Si, complex formed by a substitutional Se dopant and a substitutional N dopant by r2SCAN meta-GGA => transition level above valence band (+1/0) 0.71 eV
AgInW2O8 in P2/c, Ag and In on each other's sites, charge: 0 by r2SCAN meta-GGA => energy to exchange two nearby atoms 0.95 eV